Calculated properties

Q: What does a dielectric-dependent hybrid+SOC give for β-AlGaO3/β-Ga2O3 on β-AlGaO3(−201)?
A: The CBO (β-Ga2O3 relative to β-AlGaO3) is -0.870 eV, the theoretical bandgap of β-AlGaO3 is 6.33 eV and the theoretical bandgap of β-Ga2O3 is 5.24 eV.

Task: estimate the r2SCAN+rVV10 result for CsS(011) with a Zr3GeO8(101) overlayer.
Answer: separation work 1.15 J m-2, shortest film–substrate distance 2.70 angstrom and interface dipole Δ 1.84 eV

Task: estimate the r2SCAN+rVV10 with HSE06 band edges result for vanadium diboride (10-11) deposited on IGZO(11-20) (remark: this method failed a lab check: a barrier's change between two metals on one substrate).
Answer: ΦBn -0.0148 eV and ΦBp 3.00 eV

Q: What does r2SCAN+rVV10 with HSE06 band edges give for Pnma Bi2S3(100) on I-42d CuGaSe2(110)?
A: The VBO (Bi2S3 relative to CuGaSe2) is -1.25 eV and the CBO (Bi2S3 relative to CuGaSe2) is -0.984 eV.